First-principles data

Au2Pd3Zr (Cmmm, No. 65), (001) plane strained biaxially by -2% | GGA-PBEsol | lowest q = 0 optical phonon frequency ν_opt (minus sign if imaginary) 86.08 cm^-1
MgCuZn3O5 (Imm2) | HISS | mean atomic volume 11.7 Å^3/atom
BeS4Zn3 (P-43m, No. 215), under uniaxial strain of +1.6% in the [001] direction | r2SCAN+D3(BJ) (remark: without LO-TO splitting) | ω_max(Γ) 501 cm^-1
Cl4F2TiZr (I4/mmm, No. 139) | PBEsol+SOC | N(E) within ~0.4 eV of E_F 0.475 states/eV per atom | largest local spin magnetic moment μ_spin 1.314 μB | maximum magnitude of the site-projected orbital moment 0.061 μB
B2PAs (P-4m2), -3.6% uniaxial strain along [100] | PET-MAD-S 1.6 (machine-learned potential) | E_strain 17.45 meV atom⁻¹ | uniaxial stress (+ tensile, − compressive) -12.84 GPa
N2SnSr (I-42d, No. 122) | GGA-PBEsol (remark: without LO-TO splitting) | ω_max(Γ) 654 cm^-1
BiLaNa2S3Te (Pm, No. 6) | GGA-PBEsol | enthalpy of formation -1.22 eV per atom
MoNbRu4Ti2 (P4/mmm, No. 123) | HSE | mean atomic volume 14.6 Å^3/atom